Computed values

We ran rev-vdW-DF2 on one Mg atom replacing one Si atom 4.4 Å under the Si-terminated (112) face of MoSi2 in its tetragonal form and found that its height of the magnesium atom over the uppermost atoms of the pristine surface is -4.30 angstrom, its Mg displacement from the ideal lattice site is 0.07 angstrom, its Mg–Si NN distance is 2.63 angstrom, its Mg–Mo NN distance is 2.68 angstrom, its Bader net atomic charge Q(Mg) is 1.48 e and its max. host atom displacement is 0.12 angstrom. We ran rev-vdW-DF2 on substitutional Mg at the Ni site 3.8 Å below the Si-terminated NiSi2(111) surface (remark: metastable, as a structure with a displaced host atom lies lower) and found that its height of the magnesium atom over the uppermost atoms of the pristine surface is -3.57 angstrom, its Mg displacement from the ideal lattice site is 0.24 angstrom, its Mg–Si NN distance is 2.53 angstrom, its Bader net atomic charge Q(Mg) is 1.47 e and its max. host atom displacement is 0.56 angstrom.